Simulation summary

rev-vdW-DF2 predicts that In2GaAl3P6 in Cm (remark: doubtful: it includes the strain energy of another functional's geometry) has an alloy formation enthalpy from the R3m parent compounds GaAlP2 and InAlP2 of -1.222 meV per atom.